According to PBE, a nanosheet of GaSbSeTe2 (remark: doubtful) has an EA of 5.0 eV.
At the PBE+D3 level, a nanosheet of cadmium zinc bromide CdZnBr4 shows an EA of 3.9 eV.
According to HSE06@PBE, a nanosheet of indium sulfide InS (+1.5% uniaxial strain in its plane, at right angles to a shortest lattice vector, other dimensions held) has an EA of 4.2 eV.
At the PBE level, a sheet of WMoO6 (remark: doubtful) shows an EA of 7.3 eV.
According to rSCAN, a nanosheet of zirconium telluride ZrTe2 has an EA of 5.2 eV.
At the LDA level, a sheet of WSSe (remark: doubtful) shows an EA of 4.2 eV.
At the PBE level, a nanosheet of Hf3Se5Te (-0.8% uniaxial strain along a shortest lattice vector) shows an EA of 4.9 eV.
According to HSE06@PBE, a nanosheet of indium bromide InBr3 has an EA of 4.0 eV.
At the PBE level, a nanosheet of PTeAsSe2 (+1.5% uniaxial strain in its plane, at right angles to a shortest lattice vector) (remark: doubtful) shows an EA of 4.6 eV.
According to optB86b-vdW, a nanosheet of tungsten titanium molybdenum sulfide WTiMoS6 (+0.5% uniaxial strain in its plane, at right angles to a shortest lattice vector) has an EA of 6.0 eV.
At the PBE0@PBE level, a sheet of HfZrSe4 shows an EA of 4.4 eV.
At the PBEsol level, a nanosheet of SrPbPBr (remark: doubtful) shows an EA of 4.8 eV.
At the RPBE level, a nanosheet of vanadium telluride VTe2 shows an EA of 4.7 eV.
At the PBE level, a nanosheet of GeBi2SeTe3 (remark: doubtful) shows an EA of 4.2 eV.
At the HSE06@PBE level, a sheet of HfS2 shows an EA of 4.7 eV.
According to LDA, a nanosheet of Al6Te3SeS2 (remark: doubtful) has an EA of 4.1 eV.